Si-Si bond of the SiGe cluster model SiF₃-Si(SiH₃)(GeH₃)₂ undergoing oxidation by HO₂⁻ in aqueous solution, 3 additional explicit water molecules, 1 M etchant, stepwise oxidation, alternative to the lowest pathway found by ωB97M-V/SMD//B3LYP-D4 (remark: this method missed its lab check; rough, as a constrained structure stands in for a saddle) → activation free energy at 25 °C (largest rise from the reactants or any earlier minimum) 53.3 kJ/mol
alpha-Al₂O₃ (R3̄c), complex of an Y substitutional on Al and a C substitutional on O (Y_Al–C_O), charge 0, spin 1, about C1 symmetry, nucleus: O with 4 Al at 1.85 to 1.99 Å, 2.63 Å from the atom with the most spin by PBEsol on HSE06 geometries → ¹⁷O Fermi contact term -9.62 MHz, electron–nuclear dipolar coupling constant T for ¹⁷O (A∥ = A_iso + 2T) -4.76 MHz, e²qQ/h for ¹⁷O 2.22 MHz, spin density integrated over the atom's Voronoi cell 0.058 electrons
Zn4SeS3 (P-43m), interstitial Fe, an ordered alloy by HSE06 (remark: a lower state may be missing; this method missed its lab check on levels) → 0–0 transition energy for electron capture starting from charge state +2 1.70 eV, dFC (electron capture, initial charge state +2) 0.37 eV, avg. phonon energy (e⁻ capture at q = +2) 31 meV, lower bound on the Huang–Rhys factor S for electron capture in charge state +2 11.8, configuration-coordinate crossing-point barrier for electron capture by the +2 charge state 1.20 eV, Eem (radiative e⁻ capture, initial charge +2) 1.33 eV
beta-Ga₂O₃ (C2/m), complex of a Cl substitutional on O and a Ca substitutional on Ga (Cl_O–Ca_Ga), charge +2, spin 1, on the Ga site with 4 O at a mean 1.84 Å and the O site with 3 Ga at a mean 1.91 Å, about C1 symmetry, nucleus: Ca with 6 O at 2.11 to 2.58 Å and 1 Cl at 2.60 Å, part of the defect, 2.18 Å from the atom with the most spin by r2SCAN on HSE06 geometries (remark: the isotropic part lacks core polarization) → isotropic ⁴³Ca hyperfine coupling a -3.99 MHz, anisotropic ⁴³Ca hyperfine constant b (A∥ = a + 2b) -1.62 MHz
wurtzite AlN (P63mc), Ti on Al's site next to interstitial H, net spin 0 μB at charge +2 and 1 μB at charge +1, in a metastable form at charge +1 by HSE06 (remark: one charge is never the lowest (negative U); the pair isn't bound at some charges; such barriers missed their lab check, and real ones can be far lower) → activation barrier for capture of an electron at charge +2, Marcus model 0.81 eV, classical h⁺ capture barrier (CCD curve crossing, q_initial = +1) 1.54 eV, nonradiative hole capture barrier in the Marcus approximation, charge state +1 before capture 1.37 eV
BN (P6₃/mmc), layered hexagonal form, shear on (0001) in [21̄1̄0], remaining stress components zero by optB88-vdW → shear component of the Cauchy stress at an imposed shear strain of 1.4% 0.07 GPa, shear component of the Cauchy stress at an imposed shear strain of 3.5% 0.18 GPa, shear component of the Cauchy stress at an imposed shear strain of 7% 0.31 GPa, shear component of the Cauchy stress at an imposed shear strain of 8.8% 0.34 GPa, shear component of the Cauchy stress at an imposed shear strain of 10.5% 0.35 GPa, shear component of the Cauchy stress at an imposed shear strain of 11.5% 0.36 GPa
Co(CH2CHCH2)(CO)3 adsorbed on Co/Si-terminated CoSi(100) precovered with 2.6 N(CH3)2 per nm², 1.56 nm² cell by rev-vdW-DF2 (remark: an adsorbed state may be short-lived) → C–C bond length in the adsorbate 1.41 angstrom, length of the longest C-O bond within the adsorbed species 1.22 angstrom
amorphous In-Ga oxide (In:Ga = 3:1), In atom (bonded to 6 O at 2.03 to 2.51 Å), defect-free, quenched sample 7 by r²SCAN (remark: such values missed their lab check, which had only other elements; a learned potential made the glass; the sign means little, as η is near 1) → ¹¹⁵In quadrupole coupling C_Q (eQV_zz/h) -345 MHz, ηQ 0.93